Simulation summary

| crystal | space group | method | result |
|---|---|---|---|
| ordered TiGe0.75Si0.25 | P21/m | DFT-r2SCAN | average QTAIM charge of Ti 1.26 e; average QTAIM charge of Ge -1.27 e; average QTAIM charge of Si -1.23 e |
| Ba3MnU2S9 | P-3m1 | r²SCAN+rVV10 shifted to the HSE06 gap | real part of the refractive index at 589 nm with the electric field perpendicular to c 3.82; index of refraction along c at a wavelength of 589 nm 4.41 |